Simulation summary

DFT-HSE06 run on Si₂As₂Te (space group Cc, no. 9) finished: theoretical smallest direct gap = 1.48 eV
r²SCAN+rVV10 run on MnPTe₃ (space group R-3, no. 148) finished: volume per atom = 29.0 Å³ per atom
r²SCAN+rVV10 run on BaBe₂P₂ (space group P-3m1, no. 164) finished: theoretical smallest direct gap = 0.73 eV
DFT-PBE run on Er₂WOs₃ (space group P6₃/mmc, no. 194) finished: volume per atom = 18.3 Å³ per atom